First-principles data

Calculations on tetragonal TlCl2 in I41/a with r2SCAN+rVV10 yield a ΔHf of -1.0 eV/atom.